- Ir3Pd (Pmmn), on the lattice of Co3Pd: PBEsol+DMFT largest long-lived d-shell local moment in the paramagnetic state 0.044 Bohr magnetons, maximum short-time (τ = 0) d-shell moment 0.840 Bohr magnetons, mass enhancement m*/m 1.015
- Pd7Fe2 (P-31m, #162): PBEsol+DMFT largest long-lived d-shell local moment in the paramagnetic state 2.959 Bohr magnetons, maximum short-time (τ = 0) d-shell moment 3.074 Bohr magnetons
- NiPt (Pmmn, #59), +2% uniaxial strain along [001]: PBEsol+DMFT largest long-lived d-shell local moment in the paramagnetic state 0.352 Bohr magnetons, maximum short-time (τ = 0) d-shell moment 1.060 Bohr magnetons, mass enhancement m*/m 1.742
- Pt12CuMnTa2 (I4/mmm, #139): PBEsol+DMFT largest long-lived d-shell local moment in the paramagnetic state 4.053 Bohr magnetons, maximum short-time (τ = 0) d-shell moment 4.137 Bohr magnetons
- CoBaNaH6 (F-43m, #216), +3.38% shear strain between [110] and [001]: PBEsol+DMFT largest long-lived d-shell local moment in the paramagnetic state 0.036 Bohr magnetons, maximum short-time (τ = 0) d-shell moment 1.187 Bohr magnetons
- Pd2CuIn (P4/mmm): PBEsol+DMFT largest long-lived d-shell local moment in the paramagnetic state 0.000 Bohr magnetons, maximum short-time (τ = 0) d-shell moment 0.652 Bohr magnetons, mass enhancement m*/m 1.011
- CoPtAs (P4/nmm): PBEsol+DMFT largest long-lived d-shell local moment in the paramagnetic state 0.085 Bohr magnetons, maximum short-time (τ = 0) d-shell moment 1.374 Bohr magnetons, mass enhancement m*/m 1.193
- Ni5Au3 (I-4m2, #119): PBEsol+DMFT largest long-lived d-shell local moment in the paramagnetic state 0.413 Bohr magnetons, maximum short-time (τ = 0) d-shell moment 1.026 Bohr magnetons, mass enhancement m*/m 2.721
- MoW5N6 (P3m1, #156), -1% biaxial strain in the (0001) plane: PBEsol+DMFT largest long-lived d-shell local moment in the paramagnetic state 0.135 Bohr magnetons, maximum short-time (τ = 0) d-shell moment 1.748 Bohr magnetons, mass enhancement m*/m 1.020
- PtMn2Cr (Fm-3m, #225), on the lattice of CrMn2Co: PBEsol+DMFT largest long-lived d-shell local moment in the paramagnetic state 3.128 Bohr magnetons, maximum short-time (τ = 0) d-shell moment 3.399 Bohr magnetons
- Pt7Ni2 (Fmmm, #69): PBEsol+DMFT largest long-lived d-shell local moment in the paramagnetic state 0.429 Bohr magnetons, maximum short-time (τ = 0) d-shell moment 1.063 Bohr magnetons, mass enhancement m*/m 1.424
- CuAu-I-type MnNi, on the lattice of RuMn: PBEsol+DMFT largest long-lived d-shell local moment in the paramagnetic state 3.441 Bohr magnetons, maximum short-time (τ = 0) d-shell moment 3.619 Bohr magnetons
- Pb3SnZn2Rh8Fe2 (I4/mmm, #139), +0.8% uniaxial strain along [001]: PBEsol+DMFT largest long-lived d-shell local moment in the paramagnetic state 2.865 Bohr magnetons, maximum short-time (τ = 0) d-shell moment 2.984 Bohr magnetons
- CoCu8 (I4/mmm, #139): PBEsol+DMFT largest long-lived d-shell local moment in the paramagnetic state 1.262 Bohr magnetons, maximum short-time (τ = 0) d-shell moment 1.685 Bohr magnetons, mass enhancement m*/m 3.501
- MoN (I4/mmm), on the lattice of CrN: PBEsol+DMFT largest long-lived d-shell local moment in the paramagnetic state 0.121 Bohr magnetons, maximum short-time (τ = 0) d-shell moment 1.657 Bohr magnetons, mass enhancement m*/m 1.150
- CoCaAs2 (P4/nmm, #129), at 6 GPa: PBEsol+DMFT largest long-lived d-shell local moment in the paramagnetic state 0.273 Bohr magnetons, maximum short-time (τ = 0) d-shell moment 1.396 Bohr magnetons, mass enhancement m*/m 1.346